DFT results

According to DFT-LDA, Ga₂SiSe in No. 122 (-1% (100) biaxial strain) has an energy relative to the unstrained cell of 1.451 meV/atom and a mean in-plane stress, positive in tension of -0.989 GPa.
At the DFT (PBEsol) level, InS (indium monosulfide) in No. 58 (+0.5% (001) biaxial strain) shows an energy relative to the unstrained cell of 0.334 meV/atom and a mean in-plane stress, positive in tension of 0.459 GPa.
At the DFT-LDA level, Al₂CS in No. 115 (sheared by +2.25% between the [001] and [110] axes) shows an energy relative to the unstrained cell of 2.006 meV/atom and a shear stress of 1.906 GPa.
At the DFT (PBEsol) level, 33R-SiC in R3m (+3% biaxial strain in the (0001) plane, other dimensions held) shows an energy relative to the unstrained cell of 32.98 meV/atom and a mean in-plane stress, positive in tension of 15.95 GPa.
According to DFT (PBEsol), WN₂ (tungsten dinitride) in No. 187 ((101̄0) biaxial strain, ε∥ = +2.4%, ε⊥ = 0) has an energy relative to the unstrained cell of 32.70 meV/atom and a mean in-plane stress, positive in tension of 21.89 GPa.
According to DFT (PBEsol), Cd4SSe3 in Pm (+1.6% biaxial strain in the (001) plane) has an energy relative to the unstrained cell of 3.127 meV/atom and a mean in-plane stress, positive in tension of 1.155 GPa.
At the DFT (PBEsol) level, ordered MgSe₀.₇₅Te₀.₂₅ in No. 8 (uniaxial strain ∥ [010]: +1%, transverse dimensions constant) shows an energy relative to the unstrained cell of 0.518 meV/atom and a uniaxial stress, positive in tension of 0.638 GPa.
At the Stillinger-Weber (force field) level, HgCdSTe in No. 25 (+1.6% (001) biaxial strain) shows an energy relative to the unstrained cell of 2.777 meV/atom and a mean in-plane stress, positive in tension of 0.962 GPa.
According to PET-OMat-S (machine-learned potential), AgMgRbTe₂ in No. 119 (+1% uniaxial deformation along [001]) has an energy relative to the unstrained cell of 0.256 meV/atom and a uniaxial stress, positive in tension of 0.247 GPa.
At the r2SCAN+D3(BJ) level, Cd3Zn2Se2Te3 in R3m (+1.5% biaxial strain in the (0001) plane, other dimensions held) shows an energy relative to the unstrained cell of 4.645 meV/atom and a mean in-plane stress, positive in tension of 1.628 GPa.
At the DFT (PBEsol) level, Zn₄MgS₄Se in No. 160 (+1% (0001) biaxial strain) shows an energy relative to the unstrained cell of 1.729 meV/atom and a mean in-plane stress, positive in tension of 1.338 GPa.
According to MACE-MPA-0 (machine-learned potential), wurtzite-stannite Cu₂MgSiSe₄ (uniaxial strain ∥ [010]: +2.4%, transverse dimensions constant) has an energy relative to the unstrained cell of 3.275 meV/atom and a uniaxial stress, positive in tension of 1.902 GPa.
According to PET-OMAD-S (machine-learned potential), Y3GaSe2 in Immm (+1% biaxial strain in the (001) plane) has an energy relative to the unstrained cell of 1.609 meV/atom and a mean in-plane stress, positive in tension of 1.109 GPa.
At the DFT (PBEsol) level, wurtzite cadmium oxide (+4.5% (101̄0) biaxial strain) shows an energy relative to the unstrained cell of 16.33 meV/atom and a mean in-plane stress, positive in tension of 3.856 GPa.
According to GFN1-xTB (tight binding), Ag₄NaCl₅ in No. 139 (+0.75% uniaxial deformation along [001]) has an energy relative to the unstrained cell of 0.270 meV/atom and a uniaxial stress, positive in tension of 0.542 GPa.
At the PET-OMat-S (machine-learned potential) level, CdHg2Zn2Se5 in I-4m2 (+2% biaxial strain in the (001) plane, other dimensions held) shows an energy relative to the unstrained cell of 6.567 meV/atom and a mean in-plane stress, positive in tension of 1.813 GPa.